Simulation summary

| Crystal | Symmetry | System | Theory | Result |
|---|---|---|---|---|
| FNaO₄PY | #12 | Cl-for-O substitution, 4i site at (0.24, 0, 0.99) | r²SCAN with HSE06 band edges | zero phonon line (hole capture at charge -1) 4.46 eV; relaxation energy (hole capture at charge -1) 1.88 eV; mean phonon energy (hole capture at charge -1) 70 meV; lower bound on the Huang Rhys factor (hole capture at charge -1) 26.8; classical barrier to nonradiative capture (hole capture at charge -1) 0.89 eV; emission peak if radiative (hole capture at charge -1) 2.58 eV |
| double perovskite CoFeLa₂O₆(101̄4) surface | #148 | 2 O termination above La₂CoFeO₂, from the bulk band edges | HSE06 | electron affinity 3.65 eV |